formula, symmetry, case, method, remark, result
NTi2Zn MAX phase, -, "Sb_Zn center, on 1 of 8 sublattice sites", r2SCAN+SOC, -, density of states within about 0.4 eV of the Fermi level 0.446 states/eV per atom
B2CRh2Y, -, "film, in (100) orientation,, approximately 8 Å thick, with Cu on the outermost Rh sites", DFT (PBEsol), -, mean distance to the nearest neighbour 1.846 Å; height between the outermost atoms 5.745 Å; distance from a replaced site to the nearest atom of the rest of the film 2.124 Å
copper gallium aluminum oxide Cu2GaAlO4, Pmma, "Va_Ga⁰ center, supercell of 32 atoms", r2SCAN meta-GGA, -, mean outward shift of the defect site's first shell of neighbours 0.111 Å; largest shift of a host atom 0.116 Å
LaCuS2, Pnma, -, r2SCAN meta-GGA, -, formation energy -1.6 eV/atom
AuSn5Sb4, I4/mmm, "(100) surface, 6.4 Å film", r2SCAN meta-GGA, doubtful, density of states within about 0.2 eV of the Fermi level 0.426 states/eV per atom
hafnium zirconium oxide HfZrO, P3m1, -, SevenNet-0 (machine-learned potential), -, lowest optical phonon at the zone centre (negative if imaginary) 83.07 cm⁻¹
yttrium scandium oxide YSc2O4, Cmcm, "O_i⁰ center, supercell of 42 atoms", r2SCAN meta-GGA, -, largest shift of a host atom 0.841 Å
Ca-Pt-Al compound CaPtAl, P-62m, "(10-10) slab, 5.9 Å thick", MS1, doubtful, density of states within about 0.2 eV of the Fermi level 0.319 states/eV per atom